Computed values

When the (103) surface of LaPd2Al2 (P4/nmm) is calculated with r2SCAN+rVV10, the work function φ is 3.9 eV.
We ran r²SCAN on the (104) facet of Hg3AuMg4 (P4/mmm) and found that its work function φ is 4.0 eV.
We ran r2SCAN+rVV10 on the (211) facet of A15 AuTa3 and found that its work function φ is 4.2 eV.
When the (10-12) facet of Sn3Zr5O (P6_3/mcm) is calculated with r²SCAN, the work function φ is 3.9 eV.
We ran r2SCAN+rVV10 on the (10-11) facet of InPr2Te (R-3m) and found that its work function φ is 3.0 eV.
When the (211) facet of body-centered cubic Ba is calculated with r2SCAN+rVV10, the work function φ is 2.4 eV. Measurements on Ba (Im-3m) find a work function of 2.5 eV (approximate value, photoelectric).
When the (001) facet of Ir2Hf (I4_1/amd) is calculated with r²SCAN, the work function φ is 4.8 eV.
When the (112) facet of Zn11La (I4_1/amd) is calculated with r²SCAN, the work function φ is 4.4 eV.